Computed values

- Cs2AuBi (Cmcm), neutral Au-on-Cs antisite, 32-atom cell, from the pure elements: DFT-r2SCAN formation energy 1.12 eV
- Rb2WBr6 (Fm-3m), (111) surface, 6.0 Å film: PET-MAD-S 1.6 (machine-learned potential) surface energy 0.09 J/m2